{"formula": "amorphous InGaZnO4 with a surface OH density of 6.9 nm⁻²", "case": "band of the bend of OH bonded to two Zn (the lower in wavenumber of 2 such; one mode per cell) at the reacting site before the step O-H* + O-ZnEt* → (O)2Zn* + C2H6 (earlier: ZnEt2 binds at O-H and loses Et as C2H6), 1.2 nm² surface cell", "xc": "DFT (PBEsol)", "remark": "not checked against measurements; one small patch, and a learned potential made the glass; less sure, as it couples to atoms that were held", "IR intensity per cell from the dynamic dipole normal to the surface [km/mol]": 0.4}
{"formula": "hydrogen-terminated silicon (100)-(2×1) with one hydrogen atom at each end of every dimer", "case": "band of the Si-H stretch of SiH bonded to three Si (the highest in wavenumber of 3 such; one mode per cell) at the reacting site after the step Si-H* + Ir(acac)3 → Si-Ir(acac)2* + Hacac, 1.2 nm² surface cell", "xc": "DFT (PBEsol)", "remark": "not checked against measurements; the product may have lower forms", "IR intensity per cell from the dynamic dipole normal to the surface [km/mol]": 4.6}
{"formula": "clean Mo(110)", "case": "band of the wag of NH2 bonded to two Mo (one mode per cell) at the reacting site before the step NH2* → NH* + H* (earlier: NH2 is adsorbed alone), 1.1 nm² surface cell", "xc": "r²SCAN+rVV10", "remark": "not checked against measurements", "IR intensity per cell from the dynamic dipole normal to the surface [km/mol]": 0.0}
{"formula": "α-cristobalite SiO2(101) surface with 2.4 trimethylsiloxy and 2.4 OH groups per nm²", "case": "band of the symmetric C-H stretch of CH3 bonded to Si (the higher in wavenumber of 2 such; 2 modes per cell) at the reacting site after the step O-H* + HfCl4 → O-HfCl3* + HCl, 1.6 nm² surface cell", "xc": "DFT (PBEsol)", "remark": "not checked against measurements; one of several forms of this termination; the product may have lower forms; rough, from few k-points", "IR intensity per cell summed over both in-plane directions [km/mol]": 5.5}
{"formula": "pristine Ge(001)(2×1)", "case": "band of the Si-C stretch of CH3 bonded to Si (mixed with the wag of SiH2 bonded to C and Ge; one mode per cell) at the reacting site after the step SiH3CH3(g) → SiH2CH3* + H* (at the two atoms of one dimer (bare Ge and bare Ge)), 2.6 nm² surface cell", "xc": "DFT (PBEsol)", "remark": "not checked against measurements; the product may have lower forms", "IR intensity per cell from the dynamic dipole normal to the surface [km/mol]": 9.8}
{"formula": "hydroxylated α-Al2O3(0001), with 15.3 bridging OH per nm²", "case": "band of the O-H stretch of hydrogen-bonded OH bonded to two Al and Ru (the lower in wavenumber of 2 such; one mode per cell) at the reacting site after the step O-H* + RuCp2 → O-Ru(C5H5)* + CpH, 1.4 nm² cell", "xc": "r²SCAN+rVV10", "remark": "not checked against measurements; the product may have lower forms", "IR intensity per cell from the dynamic dipole normal to the surface [km/mol]": 9.7}
{"formula": "(0001) face of beta-Si3N4 carrying 6.0 NH2 sites and 6.0 NH sites per nm²", "case": "band of the antisymmetric Si-N stretch of N bonded to Hf and two Si (one mode per cell) at the reacting site before the step N-HfCl2(NH2)* + NH3 → N-HfCl(NH2)2* + HCl (earlier: HfCl4 binds at N-H and loses Cl as HCl, then NH3 replaces the grafted group's Cl with NH2, releasing HCl), 1.5 nm² surface cell", "xc": "DFT (PBEsol)", "remark": "not checked against measurements; rough, from few k-points", "IR intensity per cell summed over both in-plane directions [km/mol]": 570}
{"formula": "clean Ru(0001)", "case": "band of the in-plane vibration of H bonded to three Ru (the lower in wavenumber of 2 such; one mode per cell) at the reacting site after the step OMe* → H2C=O* + H* (earlier: OMe is adsorbed alone), 1.0 nm² surface cell", "xc": "rev-vdW-DF2", "remark": "not checked against measurements; the product may have lower forms", "IR intensity per cell from the dynamic dipole normal to the surface [km/mol]": 0.0}